First-principles data

Crystal, Space group, Case, Method, Remark, Result
ScGe₃, "Cmcm, no. 63", "Nᵢ⁰ defect, 32-atom cell", LDA, -, D(E) averaged from about 0.4 eV below to about 0.4 eV above EF 0.332 states/eV per atom
Ba6Ga2O, P21/c, "La substituting for Ba (site 1 of 3), 1 in 24", PBEsol, -, D(E) averaged from about 0.4 eV below to about 0.4 eV above EF 0.902 states/eV per atom
BaRhPd₂Ga₄, "R-3m, no. 166", -, r2SCAN, -, D(E) averaged from about 0.4 eV below to about 0.4 eV above EF 0.407 states/eV per atom
Fe₄Co₄Ni₅, "I4/m, no. 87", "V_Fe⁰ defect, 26-atom cell", HSE12s, -, D(E) averaged from about 0.4 eV below to about 0.4 eV above EF 0.174 states/eV per atom; degree of spin polarisation around EF 19.48 %; total magnetization of the cell 48.21 Bohr magnetons; largest on-site spin moment 3.446 Bohr magnetons
La2Ru3CoGa4, P-4m2, -, PBEsol, -, D(E) averaged from about 0.4 eV below to about 0.4 eV above EF 0.739 states/eV per atom
Sc3RuGa2Al3, P31m, "Zn substituting for Ga, 1 in 6", r2SCAN, -, D(E) averaged from about 0.4 eV below to about 0.4 eV above EF 0.560 states/eV per atom
Ta₇NbC₈, "P2/m, no. 10", "Si_C defect (site 4 of 4), 1 in 16", AM05, -, D(E) averaged from about 0.4 eV below to about 0.4 eV above EF 0.315 states/eV per atom
Hf₅Zn, "P4/mmm, no. 123", -, r2SCAN, -, D(E) averaged from about 0.4 eV below to about 0.4 eV above EF 1.005 states/eV per atom
A15 Ta₃Sn, -, "Bi_Sn defect, 12.5% Bi", HISS, -, D(E) averaged from about 0.4 eV below to about 0.4 eV above EF 0.669 states/eV per atom
Hf₆ZrC₃N₄, "C2/m, no. 12", "Cᵢ⁰ defect, 42-atom cell", HSE06, -, D(E) averaged from about 0.4 eV below to about 0.4 eV above EF 0.205 states/eV per atom
V2Pt9Au, P4/mmm, "Ni substituting for Pt (site 4 of 4), 1 in 18", r2SCAN, doubtful, D(E) averaged from about 0.4 eV below to about 0.4 eV above EF 0.877 states/eV per atom; degree of spin polarisation around EF 37.62 %; total magnetization of the cell 2.85 Bohr magnetons; largest on-site spin moment 1.409 Bohr magnetons
V2MoAl, P42/mmc, "Re substituting for Mo, 1 in 8", HSE06, -, D(E) averaged from about 0.4 eV below to about 0.4 eV above EF 0.695 states/eV per atom